Li2Pb (#139) / DFT (r2SCAN) / volume: 20 Å^3/atom
RbAsF6 (#148) / r2SCAN+rVV10 / volume: 14 Å^3/atom
AsP (#160) / DFT (r2SCAN) / volume: 26 Å^3/atom
MgSbAsO6 (#149) / DFT (PBE) / volume: 11 Å^3/atom